Calculated properties

With rev-vdW-DF2, we obtain for Nb substituting for Mo in WMoSTe3 [P3m1] (1 in 4) (remark: doubtful: the moment doesn't fit the electron count, so bands are partly filled on this k-mesh) a net spin magnetic moment per cell of 0.593 Bohr magnetons and a maximum local spin moment of 0.082 Bohr magnetons.

Calculations on a neutral C interstitial in 4H-SiC [P63mc] (72-atom cell) with r²SCAN+rVV10 yield a net spin magnetic moment per cell of 2 Bohr magnetons and a maximum local spin moment of 0.240 Bohr magnetons.